Calculated properties

Calculations on Ga2SiO5 in P-1 with PBEsol yield a mass density of 5.09 g/cm^3. With r2SCAN, we obtain for WS2, doped with 10^20.7 cm⁻³ Nb, grown at 800 °C with anion share 0.7 a log₁₀ of the hole density in cm⁻³ of 20.70 and a supersaturation Δμ of 0.0628 eV.